Computed values

rhombohedral TlCoMn$_3$O$_8$ (#166) | r2SCAN+rVV10 | mean sound velocity (Debye average) 2.15 km s⁻¹ | fastest elastic wave speed in any crystal direction 6.97 km s⁻¹ | minimum sound velocity over all directions 1.13 km s⁻¹ | polycrystalline acoustic impedance 23.4 MRayl | Cahill minimum thermal conductivity κ$_{min}$ at 300 K 0.85 W m⁻¹ K⁻¹
tetragonal TlAlSi$_2$S$_6$ (#140) | r2SCAN+rVV10 | mean sound velocity (Debye average) 2.08 km s⁻¹ | fastest elastic wave speed in any crystal direction 6.18 km s⁻¹ | minimum sound velocity over all directions 1.55 km s⁻¹ | polycrystalline acoustic impedance 11.0 MRayl | Cahill minimum thermal conductivity κ$_{min}$ at 300 K 0.47 W m⁻¹ K⁻¹
tetragonal KOH·2H$_2$O (#99) | r2SCAN+rVV10 | mean sound velocity (Debye average) 2.94 km s⁻¹ | fastest elastic wave speed in any crystal direction 6.11 km s⁻¹ | minimum sound velocity over all directions 2.21 km s⁻¹ | polycrystalline acoustic impedance 9.6 MRayl | Cahill minimum thermal conductivity κ$_{min}$ at 300 K 1.19 W m⁻¹ K⁻¹
trigonal LaGdO$_3$ (#156) | r2SCAN | mean sound velocity (Debye average) 2.51 km s⁻¹ | fastest elastic wave speed in any crystal direction 6.02 km s⁻¹ | minimum sound velocity over all directions 1.42 km s⁻¹ | polycrystalline acoustic impedance 37.2 MRayl | Cahill minimum thermal conductivity κ$_{min}$ at 300 K 0.80 W m⁻¹ K⁻¹
monoclinic LuCuSe$_2$ (#14) | r2SCAN+rVV10 | mean sound velocity (Debye average) 2.41 km s⁻¹ | fastest elastic wave speed in any crystal direction 4.38 km s⁻¹ | minimum sound velocity over all directions 1.74 km s⁻¹ | polycrystalline acoustic impedance 32.8 MRayl | Cahill minimum thermal conductivity κ$_{min}$ at 300 K 0.59 W m⁻¹ K⁻¹
tetragonal Tl$_2$CdSnSe$_4$ (#121) | r2SCAN+rVV10 | mean sound velocity (Debye average) 1.61 km s⁻¹ | fastest elastic wave speed in any crystal direction 3.31 km s⁻¹ | minimum sound velocity over all directions 1.33 km s⁻¹ | polycrystalline acoustic impedance 19.2 MRayl | Cahill minimum thermal conductivity κ$_{min}$ at 300 K 0.33 W m⁻¹ K⁻¹
triclinic Cs$_2$C$_7$N$_{10}$ (#1) | r2SCAN+rVV10 | mean sound velocity (Debye average) 1.45 km s⁻¹ | fastest elastic wave speed in any crystal direction 9.38 km s⁻¹ | minimum sound velocity over all directions 0.62 km s⁻¹ | polycrystalline acoustic impedance 10.9 MRayl | Cahill minimum thermal conductivity κ$_{min}$ at 300 K 0.68 W m⁻¹ K⁻¹
orthorhombic RbCuSb$_2$Te$_4$ (#63) | r2SCAN | mean sound velocity (Debye average) 1.65 km s⁻¹ | fastest elastic wave speed in any crystal direction 3.59 km s⁻¹ | minimum sound velocity over all directions 0.92 km s⁻¹ | polycrystalline acoustic impedance 16.6 MRayl | Cahill minimum thermal conductivity κ$_{min}$ at 300 K 0.32 W m⁻¹ K⁻¹